First-principles data

* gas-phase oxidative addition Pt(CH3)2(cod) + H2 → PtH2(CH3)2(cod), cod: 1,5-cyclooctadiene: transition-state theory with Eckart tunneling on r²SCAN-D4//ωB97X-D3(BJ) (remark: the same calculation in ωB97M-V missed its lab check on rates; may be far slower at low pressure) log₁₀[k∞(100 °C)/(cm³ molec⁻¹ s⁻¹)] -26.4, log₁₀[k∞(200 °C)/(cm³ molec⁻¹ s⁻¹)] -23.5, log₁₀[k∞(300 °C)/(cm³ molec⁻¹ s⁻¹)] -21.5, log₁₀[k∞(400 °C)/(cm³ molec⁻¹ s⁻¹)] -20.1
* amorphous Si2N2O network, reaction Si-N + NH3 → Si-NH2 + H-N of one molecule with one Si-N bond, at a typical 1.72 Å bond making Si–N–Si angles of 118° and 128°, target Si bonded to 4 N, leaving N to 3 Si: r²SCAN+rVV10 (remark: barely checked against measurements; a learned potential made the glass; probably about 0.2 eV too low, to judge by coupled cluster on molecules; the attacked bond doesn't fully break) ΔE‡ (relative to the separated gas molecule and glass) 2.69 eV, activation energy relative to the molecule's lowest-energy state next to the bond 1.98 eV
* OH* on Co/Si-terminated CoSi2(110), slab cell with a surface area of 1.21 nm²: r²SCAN+rVV10//rev-vdW-DF2 (remark: not checked against measurements; lies above a mixture of thinner and denser layers in rev-vdW-DF2) mean formation energy per adsorbate at 4.9 per nm², against H2O(g) and H2(g) -1.10 eV, mean formation energy per adsorbate at 6.6 per nm², against H2O(g) and H2(g) -1.07 eV
* gas-phase dissociative ionization e⁻ + SnCl4(SMe2) → SnCl3(SMe2)⁺ + Cl + 2 e⁻: PBE0-D3(BJ)//ωB97X-D3(BJ) (remark: not checked against measurements) 0 K thermochemical threshold energy 10.05 eV
* unsupported 8-cation-layer (011) slab cleaved from ferroelectric o-ZrO2 (Pca21), polarized along c, with F⁻ adsorbates on the positive surface and fluorine substituted for oxygen on the negative, each at a coverage of 2 per 38 Å²: r²SCAN+rVV10 (remark: not checked against measurements; it may have no barrier to the lower form; only metastable) mean M–(μ_2-F) bond distance on the face with negative bound charge 2.21 angstrom, mean atoms-in-molecules (AIM) charge per F atom bonded to 2 cations at the negative (P−) polar face -0.79 e, mean M–(μ_3-F) bond distance on the face with negative bound charge 2.34 angstrom, mean atoms-in-molecules (AIM) charge per F atom bonded to 3 cations at the negative (P−) polar face -0.82 e, mean M–(μ_2-O) bond distance on the face with negative bound charge 2.00 angstrom, mean atoms-in-molecules (AIM) charge per O atom bonded to 2 cations at the negative (P−) polar face -1.25 e
* Pca2₁ ZrO2 with 6.25% Y on cation sites and compensating vacancies on 1.56% of O sites, dopants filling adjacent cation planes perpendicular to the b axis in turn, unclamped Zr30Y2O63 supercell, homogeneous polarization inversion via centrosymmetric Pbcm, O shifting across the cation planes: r²SCAN+rVV10 (remark: this method missed its lab check; real films switch at far lower fields) forward-switching intrinsic Ec, from the steepest gradient of the energy–polarization path 14.7 MV/cm, ideal coercive field from the steepest point of the switching energy profile, backward 14.7 MV/cm
* the gas-phase dissociative electron attachment e⁻ + WHF2 → WHF + F⁻: r²SCAN-D4//ωB97X-D3(BJ) (remark: not checked against measurements; a ground state's spin is unsure) 0 K thermochemical threshold energy 2.62 eV
* hexagonal Si3N4 in P6_3/m, hexagonal, beta-Si3N4 lattice, stretched by the same strain along two orthogonal axes in (11-20), thickness free to change: r²SCAN (remark: past the first instability in r2SCAN) E_strain at 18% biaxial strain 766.8 meV/atom, E_strain at 20% biaxial strain 905.9 meV/atom, E_strain at 20.5% biaxial strain 941.1 meV/atom